Calculated properties

crystal  case  theory  remark  average O-Y back-bond ICOHP before surface modification (bonds that stay intact, surface O that receives 1 added H) [eV]  final-state average ICOHP of the unbroken back bonds to Y of surface O atoms having 1 added H neighbors [eV]
initially bare bixbyite Y2O3(111) surface at an adsorbed HBr coverage of 1.5 nm⁻²  1.94 nm² cell  r2SCAN+rVV10  from a provisional projection  -4.43  -2.66